DFT results

Calculations on an In atom (neighbours O at 2.07, 2.12, 2.18 and 2.34 Å; nearest metal Ga at 3.28 Å; 2.12 Å from the defect) with the most spin in its sphere at an O vacancy holding one H (charge 0; as H on metal; the missing O was bonded to 4 In; nearest metals In at 2.1 Å, In at 2.2 Å, In at 2.6 Å, In at 2.7 Å and Ga at 3.6 Å) in low-density a-InGaZnO$_{4}$ model with ρ = 5.53 g·cm⁻³ with DFT (r2SCAN) (remark: a learned potential made the glass; this form is never the stable one in HSE06) yield a local s spin magnetization inside the PAW sphere of 0.091 electrons, an atomic p spin population (PAW sphere) of 0.084 electrons and a d component of the site-projected spin magnetisation (PAW sphere) of 0.008 electrons. Calculations on the etch step (*Si)2(*SiH)SnH + HCl(g) → (*Si)2SnHCl + *SiH2 (HCl breaking the Sn-Si dimer bond; Sn in place of the reacting Si atom) on Si(100)-(2×1), with one H on each dimer atom (1.18 nm² cell) with transition-state theory on rev-vdW-DF2//r²SCAN+rVV10 (remark: r2SCAN+rVV10 missed its lab check on barriers) yield a log10 of the forward rate per vacant site (s⁻¹) from the gas at a reactant partial pressure of 1 Torr and 25 °C of -11.9, a log10 of the forward rate per vacant site (s⁻¹) from the gas at a reactant partial pressure of 1 Torr and 250 °C of -5.4, a log10 of the forward rate per vacant site (s⁻¹) from the gas at a reactant partial pressure of 1 Torr and 600 °C of -1.7 and a log₁₀[k(25 °C)/s⁻¹] for reaction from the adsorbed complex of -5.3. Calculations on gaseous C6F6⁻ (doublet, anion of: hexafluorobenzene) with ωB97X-D3(BJ) yield a length of the shortest C-F bond of 1.369 angstrom, a longest C–F bond length of 1.390 angstrom, a shortest distance between two bonded carbon atoms of 1.364 angstrom and a bond length r$_{max}$(C–C) of 1.404 angstrom. Calculations on the vapor-phase ligand metathesis of HfF$_{4}$ with SiH$_{2}$Cl$_{2}$ giving HfClF$_{3}$ and SiH$_{2}$ClF with PW6B95-D3(BJ)//ωB97X-D3(BJ) (remark: not checked against measurements) yield an enthalpy of reaction at 298 K of -23.2 kJ mol⁻¹. With transition-state theory on rev-vdW-DF2//r²SCAN+rVV10 (no better than guessing on published processes), we obtain for the initial uptake of AlCl3 with no inhibitor on bare Cu(111) versus amorphous SiO2 with 4.1 OH per nm² (precursor at 10 Pa) (remark: this method missed its lab check on sticking probabilities; first steps on ideal surfaces, not a film's selectivity; one patch of a glass that a learned potential made; the limits are for a further step that takes 1 s or no time; the reference surface relaxed to a lower form; the slab has a lower form; this approach missed its lab check on selectivity; uptake on Cu(111) may be too high; uptake on SiO2 may be too high) a lower bound on log10 of the ratio of uptake rates, Cu(111) to SiO$_{2}$, at 150 °C of -3.7, a lower bound on log10 of the ratio of uptake rates, Cu(111) to SiO$_{2}$, at 250 °C of -6.0, a lower bound on log10 of the ratio of uptake rates, Cu(111) to SiO$_{2}$, at 350 °C of -7.6, an upper limit of the common logarithm of the uptake rate on Cu(111) divided by that on SiO$_{2}$, 150 °C of 0.0, an upper limit of the common logarithm of the uptake rate on Cu(111) divided by that on SiO$_{2}$, 250 °C of 0.0 and an upper limit of the common logarithm of the uptake rate on Cu(111) divided by that on SiO$_{2}$, 350 °C of 0.0. Calculations on a $\mathrm{Mn_{Ti}}$-$\mathrm{V_{Ti}}$ pair in C54-TiSi$_{2}$ (most stable configuration on the diffusion path) with DFT (PBEsol) (remark: not checked against measurements) yield a local magnetic moment on the solute atom of 0.0 Bohr magnetons and a ΔM$_{tot}$ (defective minus pristine cell) of 0.0 Bohr magnetons. With transition-state theory on optB88-vdW//r²SCAN+rVV10, we obtain for HfCl4 adsorbed on a full inhibitor layer of pentanenitrile (bound by BuCN → C5H8N* + ½ H2; 2.5 per nm²), less one molecule per cell, on bare Ru(0001) (1.57 nm² cell) (remark: not checked against measurements; with estimated vibrations) an Arrhenius desorption activation energy of the intact molecule at 250 °C of 3.07 eV, a log10(k$_{des}$/s⁻¹) for molecular desorption at 150 °C of -19.0, a log10(k$_{des}$/s⁻¹) for molecular desorption at 250 °C of -12.0 and a log10(k$_{des}$/s⁻¹) for molecular desorption at 350 °C of -7.3. Calculations on a T-phase (P42/nmc) HfO$_{2}$ (100) film with 8 layers of metal ions and vacuum on both sides (indexing cell 3.6 Å × 3.6 Å × 5.2 Å, H$_{2}$O uptake of 3 per 37 Å² per side) with one-shot HSE06 on r²SCAN+rVV10 orbitals and geometries (remark: not checked against measurements) yield a bulk energy of the parent phase with respect to monoclinic P21/c bulk of 155.5 meV per cation.